α-Al₂O₃ [R3̄c], (C_O–C_O) defect complex, charge 0, spin 1, about C1 symmetry, nucleus: O with 4 Al at 1.83 to 2.06 Å, 3.48 Å from the atom with the most spin by DD-PBE0 on HSE06 geometries → Fermi contact hyperfine coupling a_iso of ¹⁷O -9.24 MHz, A_dip(¹⁷O) (A∥ = A_iso + 2A_dip) -1.85 MHz, ¹⁷O quadrupole coupling constant 2.02 MHz, local spin population from Voronoi analysis 0.024 electrons
HfO₂ [Pca2₁], (Oᵢ–Oᵢ) defect complex, charge -1, spin 1/2, about C1 symmetry, nucleus: O with 1 O at 2.01 Å and 3 Hf at 2.05 to 2.47 Å, part of the defect and with the most spin by r2SCAN on HSE06 geometries (remark: this charge is never the stable one; the electron may be partly the host's own; in a test radical the isotropic part was over 25% off the all-electron value) → Fermi contact hyperfine coupling a_iso of ¹⁷O -88.1 MHz, A_dip(¹⁷O) (A∥ = A_iso + 2A_dip) -85.5 MHz
monoclinic ZrO₂ [P2₁/c], (La_Zr–Ti_Zr) defect complex, charge 0, spin 1/2, about C1 symmetry, nucleus: O with 1 Ti at 1.89 Å, 1 Zr at 2.14 Å, 1 O at 2.16 Å and 1 La at 2.50 Å, 2.16 Å from the atom with the most spin by DD-PBE0 on HSE06 geometries (remark: a lower, rearranged state exists) → Fermi contact hyperfine coupling a_iso of ¹⁷O -51.8 MHz, A_dip(¹⁷O) (A∥ = A_iso + 2A_dip) -53.1 MHz, ¹⁷O quadrupole coupling constant -4.75 MHz, local spin population from Voronoi analysis 0.326 electrons
bixbyite In₂O₃ [Ia3̄], point defect Os_In, charge +2, spin 3/2, on the In site with 6 O at a mean 2.18 Å, about S6 symmetry, nucleus: O with 4 In at 2.10 to 2.26 Å, 4.05 Å from the atom with the most spin, mean of 6 alike by HSE06 → Fermi contact hyperfine coupling a_iso of ¹⁷O -2.51 MHz, A_dip(¹⁷O) (A∥ = A_iso + 2A_dip) -0.56 MHz, ¹⁷O quadrupole coupling constant -1.47 MHz, η 0.29, local spin population from Voronoi analysis 0.017 electrons, net s-electron spin within the atom's projector augmented-wave sphere 0.001 electrons
HfZrO₄ [Pc], (Al_Hf–N_O) defect complex, polar orthorhombic phase, Hf and Zr in alternate (001) planes, charge +3, spin 1/2, on the O site with 2 Hf and 1 Zr at a mean 2.11 Å, about C1 symmetry, nucleus: O with 1 N at 1.34 Å and 2 Zr at 2.22 to 2.32 Å, 1.34 Å from the atom with the most spin by HSE06 → Fermi contact hyperfine coupling a_iso of ¹⁷O -12.5 MHz, A_dip(¹⁷O) (A∥ = A_iso + 2A_dip) -22.6 MHz, ¹⁷O quadrupole coupling constant -13.0 MHz, η 0.53, local spin population from Voronoi analysis 0.121 electrons, net s-electron spin within the atom's projector augmented-wave sphere 0.002 electrons
rutile GeO₂, (Ga_Ge–Si_Ge) defect complex, charge +1, spin 1, about Cs symmetry, nucleus: O with 3 Ge at 1.89 to 1.90 Å, 2.64 Å from the atom with the most spin, mean of 2 alike by r2SCAN on HSE06 geometries (remark: in a test radical the isotropic part was over 25% off the all-electron value) → Fermi contact hyperfine coupling a_iso of ¹⁷O -2.79 MHz, A_dip(¹⁷O) (A∥ = A_iso + 2A_dip) -3.92 MHz
quartz (SiO₂) [P3₂21], (Ge_Si–S_O) defect complex, charge -1, spin 1/2, about C1 symmetry, nucleus: O with 1 Si at 1.58 Å and 1 Ge at 1.82 Å, 1.82 Å from the atom with the most spin by HSE06 (remark: a lower, rearranged state exists) → Fermi contact hyperfine coupling a_iso of ¹⁷O -28.7 MHz, A_dip(¹⁷O) (A∥ = A_iso + 2A_dip) -2.33 MHz, ¹⁷O quadrupole coupling constant -5.91 MHz, η 0.36, local spin population from Voronoi analysis 0.015 electrons, net s-electron spin within the atom's projector augmented-wave sphere 0.003 electrons
β-Ga₂O₃ [C2/m], point defect Ca_Ga, charge +1, spin 1, on the Ga site with 6 O at a mean 2.00 Å, about C1 symmetry, nucleus: O with 2 Ga at 1.88 Å and 1 Ca at 2.24 Å, 3.45 Å from the atom with the most spin by PBEsol on HSE06 geometries → Fermi contact hyperfine coupling a_iso of ¹⁷O -23.2 MHz, A_dip(¹⁷O) (A∥ = A_iso + 2A_dip) -34.7 MHz, ¹⁷O quadrupole coupling constant -4.62 MHz, local spin population from Voronoi analysis 0.449 electrons
rutile SnO₂ [P4₂/mnm], point defect Ca_Sn, charge 0, spin 1, about C2v symmetry, nucleus: O with 2 Sn at 2.13 to 2.14 Å and 1 Ca at 2.38 Å, with the most spin, mean of 2 alike by PBEsol on HSE06 geometries → Fermi contact hyperfine coupling a_iso of ¹⁷O -9.99 MHz, A_dip(¹⁷O) (A∥ = A_iso + 2A_dip) -40.3 MHz, ¹⁷O quadrupole coupling constant -6.48 MHz, local spin population from Voronoi analysis 0.564 electrons
HfSiO₄ [I4₁/amd], (P_Si–Si_Hf) defect complex, charge 0, spin 1/2, about C1 symmetry, nucleus: O with 2 Si at 1.66 to 1.77 Å and 1 Hf at 2.29 Å, 1.77 Å from the atom with the most spin by PBEsol on HSE06 geometries → Fermi contact hyperfine coupling a_iso of ¹⁷O -82.7 MHz, A_dip(¹⁷O) (A∥ = A_iso + 2A_dip) -8.01 MHz, ¹⁷O quadrupole coupling constant -4.72 MHz, local spin population from Voronoi analysis 0.055 electrons
rutile TiO2 [P42/mnm], Tc on Ti's site, charge +2, spin 1/2, about C2 symmetry, nucleus: O with 3 Ti at 1.90 to 2.04 Å, 3.57 Å from the atom with the most spin, mean of 2 alike by HSE06 → Fermi contact hyperfine coupling a_iso of ¹⁷O -0.06 MHz, A_dip(¹⁷O) (A∥ = A_iso + 2A_dip) -0.58 MHz, local spin population from Voronoi analysis 0.002 electrons, site-projected net spin of p character (PAW sphere) 0.002 electrons
hexagonal La2O3 [P-3m1], N on O's site next to N on O's site, charge -1, spin 1/2, on the O site with 6 La at a mean 2.73 Å and the O site with 4 La at a mean 2.39 Å, about Cs symmetry, nucleus: O with 4 La at 2.37 to 2.45 Å, 3.07 Å from the atom with the most spin by PBEsol on HSE06 geometries (remark: this charge is never the stable one) → Fermi contact hyperfine coupling a_iso of ¹⁷O -2.33 MHz, A_dip(¹⁷O) (A∥ = A_iso + 2A_dip) -4.06 MHz, ¹⁷O quadrupole coupling constant -0.70 MHz, local spin population from Voronoi analysis 0.028 electrons
ZrSiO₄ [I4₁/amd], point defect Al_Si, charge +1, spin 1, about C2 symmetry, nucleus: O with 1 Si at 1.63 Å and 2 Zr at 2.13 to 2.32 Å, 2.79 Å from the atom with the most spin, mean of 2 alike by HSE06 (remark: a lower, rearranged state exists) → Fermi contact hyperfine coupling a_iso of ¹⁷O -2.94 MHz, A_dip(¹⁷O) (A∥ = A_iso + 2A_dip) -3.33 MHz, ¹⁷O quadrupole coupling constant 3.02 MHz, η 0.77, local spin population from Voronoi analysis 0.036 electrons, net s-electron spin within the atom's projector augmented-wave sphere 0.001 electrons
MgO [Fm-3m], Cr on Mg's site, charge +1, spin 3/2, about Oh symmetry, nucleus: O with 1 Cr at 2.02 Å and 5 Mg at 2.12 to 2.21 Å, 2.02 Å from the atom with the most spin, mean of 6 alike by r2SCAN on HSE06 geometries (remark: in a test radical the isotropic part was over 25% off the all-electron value) → Fermi contact hyperfine coupling a_iso of ¹⁷O -0.77 MHz, A_dip(¹⁷O) (A∥ = A_iso + 2A_dip) 1.46 MHz
tetragonal SrTiO3 [I4/mcm], Ir on Ti's site, charge +2, spin 3/2, about C1 symmetry, nucleus: O with 1 Ir at 1.89 Å, 1 Ti at 2.12 Å and 2 Sr at 2.67 to 2.77 Å, 1.89 Å from the atom with the most spin, mean of 2 alike by PBEsol on HSE06 geometries (remark: some of the distortion may be the host's own) → Fermi contact hyperfine coupling a_iso of ¹⁷O -2.02 MHz, A_dip(¹⁷O) (A∥ = A_iso + 2A_dip) 5.79 MHz, ¹⁷O quadrupole coupling constant -4.58 MHz, local spin population from Voronoi analysis 0.231 electrons